a-InGaZnO4, no defects / r2SCAN with semicore states (remark: such values missed their lab check; a learned potential made the glass) / mean size of the quadrupole coupling C_Q of ⁶⁷Zn (highest of 8 quenched samples) 25.0 MHz / scatter (1σ) of the mean size of the quadrupole coupling C_Q of ⁶⁷Zn (over 8 quenched samples) 1.6 MHz / mean size of the quadrupole coupling C_Q of ⁷¹Ga (mean over 8 quenched samples) 17.6 MHz / mean size of the quadrupole coupling C_Q of ⁷¹Ga (lowest of 8 quenched samples) 15.7 MHz / mean size of the quadrupole coupling C_Q of ⁷¹Ga (highest of 8 quenched samples) 19.5 MHz / scatter (1σ) of the mean size of the quadrupole coupling C_Q of ⁷¹Ga (over 8 quenched samples) 1.2 MHz